Ge0.886Pb0.114Te in Fm-3m, chemically disordered alloy by r²SCAN+rVV10 (remark: The cell didn't keep the structure that is given, since the atoms of one kind of site moved 0.17 Å together, so its values are those of a distorted form) → formation energy -0.08 eV/atom
Zn0.625Mg0.375GeP2 in I-42d, random alloy by r²SCAN → formation energy -0.32 eV/atom
CaVO3 in C2/m by r²SCAN → formation energy -3.02 eV/atom
1T-TaS2 in P-3m1 by r²SCAN+rVV10 → formation energy -1.19 eV/atom [expt.: TaS2 (phase not stated): formation enthalpy = -84.6 kcal/mol (298 K)]
CaMgPt in Pnma by r²SCAN → formation energy -0.87 eV/atom
CaRuO4 in Pbcn by r²SCAN → formation energy -1.82 eV/atom
Ca5Cu6O12 in P2/c by r²SCAN → formation energy -1.84 eV/atom
Cu0.875Ni0.125WO4 in P2/c, chemically disordered alloy by r²SCAN+U (remark: The cell didn't keep the structure that is given, since it was strained by 6%, so its values are those of a distorted form) → formation energy -1.76 eV/atom
Cd0.743Zn0.257Se in F-43m, random alloy by r²SCAN+rVV10 → formation energy -0.74 eV/atom
CaB2C2 in I4/mcm by r²SCAN → formation energy -0.43 eV/atom
EuBr2F in P63/mmc by r²SCAN+rVV10 → formation energy -2.58 eV/atom
Sc0.5Y0.5B2 in P6/mmm, chemically disordered alloy by r²SCAN → formation energy -0.73 eV/atom